DFT results

Q: What does r²SCAN give for SrPtSe2 (space group R-3)?
A: The formation energy is -1.12 eV per atom.

Task: estimate the r²SCAN+rVV10 result for PtAlCrSe4 (space group P2_1/m).
Answer: formation energy -0.62 eV per atom

Q: What does r²SCAN give for Y3InN4 (space group P2/m)?
A: The formation energy is -1.40 eV per atom.

Q: What does r²SCAN give for Li4Hf2TiS6 (space group P2_1/m) (spin polarisation off)?
A: The formation energy is -1.53 eV per atom.

Task: estimate the r²SCAN result for Rb2FeAl3 (space group P4/nmm).
Answer: formation energy 0.03 eV per atom

Task: estimate the r²SCAN result for Sr3Sn3Bi4 (space group R-3m) (no spin).
Answer: formation energy -0.38 eV per atom

Q: What does r²SCAN give for rock-salt YS (space group Fm-3m)?
A: The formation energy is -2.26 eV per atom.

Experimentally, Fe2N (phase not stated) has a formation enthalpy of -3.762 kJ/mol (298 K).
Q: What does r²SCAN give for epsilon-Fe2N?
A: The formation energy is 0.00 eV per atom.